GaInCu2Te2Se2 (space group C2, monoclinic), nitrogen incorporated on the selenium sublattice by r²SCAN+rVV10 with HSE06 band edges => acceptor level (-/0) above Ev 0.03 eV, acceptor level (-/0) below Ec 0.94 eV
Na5Nd4Si4O16F (space group I-4), F vacancy by DD-RSH-CAM (remark: further charges may be stable; 4f levels left out) => donor level (0/+) above Ev 6.38 eV, donor level (0/+) below Ec 2.06 eV, acceptor level (-/0) above Ev 7.18 eV, acceptor level (-/0) below Ec 1.26 eV
AlGaAg2S4 (space group I-4, tetragonal), silicon incorporated on the gallium sublattice by HSE06 hybrid DFT => donor level (0/+) above Ev 2.66 eV, donor level (0/+) below Ec 0.04 eV
Na2KP3O9 (space group P-1, triclinic), chlorine incorporated on the oxygen sublattice, 2i site at (0.39, 0.11, 0.23) by HSE06 hybrid DFT => transition level (-/+) above Ev 4.55 eV, transition level (-/+) below Ec 2.60 eV
β-gallium sesquioxide, fluorine–oxygen defect pair (F_O–O_i) by PBE0 (remark: the host may rearrange around F_O–O_i(+1); F_O–O_i(-1) has rearranged away from the named sites) => transition level (-/+) above Ev 2.35 eV
zinc-blende cadmium(II) telluride (space group F-43m, cubic), phosphorus–vacancy defect pair (P_Te–V_Te) by r2SCAN meta-GGA (remark: the host may rearrange around P_Te–v_Te(-1)) => transition level (-/+) above Ev 1.00 eV
rhombohedral antimony(III) iodide (space group R-3, rhombohedral), native antimony interstitial by r²SCAN+rVV10 with HSE06 band edges (remark: further charges may be stable) => transition level (-/3+) above Ev 1.27 eV, transition level (-/3+) below Ec 1.34 eV
quartz (silicon(IV) oxide) (space group P3221, trigonal), arsenic–vacancy defect pair (As_Si–V_O) by r2SCAN meta-GGA (remark: As_Si–v_O(+3) may not be converged; the host may rearrange around As_Si–v_O(+2); As_Si–v_O(+2) may not be converged; at or just beyond a band edge in HSE06) => triple donor level (2+/3+) above Ev -1.24 eV
BaP10 (space group Cmc21), Se on P's site, site 4a at 0 0.19 0.58 by r²SCAN with HSE06 band edges => donor level (0/+) above Ev 1.31 eV, donor level (0/+) below Ec 0.63 eV, acceptor level (-/0) above Ev 1.33 eV, acceptor level (-/0) below Ec 0.61 eV
delafossite ScAgO2 (space group R-3m, rhombohedral), manganese incorporated on the scandium sublattice by DD-RSH-CAM => donor level (0/+) above Ev 1.05 eV, donor level (0/+) below Ec 3.20 eV, acceptor level (-/0) above Ev 2.26 eV, acceptor level (-/0) below Ec 1.98 eV
dolomite-type MgSnB2O6, vacancy on the magnesium sublattice by DD-RSH-CAM (remark: further charges may be stable) => double acceptor level (2-/-) above Ev 3.08 eV, double acceptor level (2-/-) below Ec 4.77 eV
barium indium niobate (space group Fm-3m, cubic), fluorine incorporated on the oxygen sublattice by HSE06 hybrid DFT (remark: further charges may be stable) => donor level (0/+) above Ev 4.30 eV, donor level (0/+) below Ec 0.82 eV
Ti2HfCaO7 (space group P-1, triclinic), cobalt incorporated on the hafnium sublattice, 2i site at (0.5, 0.76, 0.97) by r²SCAN with HSE06 band edges (remark: further charges may be stable) => triple donor level (2+/3+) above Ev 1.10 eV, triple donor level (2+/3+) below Ec 3.53 eV, transition level (0/2+) above Ev 1.42 eV, transition level (0/2+) below Ec 3.21 eV, acceptor level (-/0) above Ev 1.53 eV, acceptor level (-/0) below Ec 3.10 eV
θ-aluminum(III) oxide (space group C2/m, monoclinic), vacancy on the aluminum sublattice by PBE0 => acceptor level (-/0) above Ev 1.55 eV, double acceptor level (2-/-) above Ev 2.29 eV
Ta3LiO8 (space group C2/c, monoclinic), cerium incorporated on the lithium sublattice by r²SCAN with HSE06 band edges (remark: further charges may be stable) => triple donor level (2+/3+) above Ev 2.99 eV, triple donor level (2+/3+) below Ec 1.95 eV, double donor level (+/2+) above Ev 4.62 eV, double donor level (+/2+) below Ec 0.32 eV
AgCaSbTe3 (space group P21/m, monoclinic), interstitial hydrogen atom by HSE06 hybrid DFT => transition level (-/+) above Ev 0.74 eV, transition level (-/+) below Ec 0.48 eV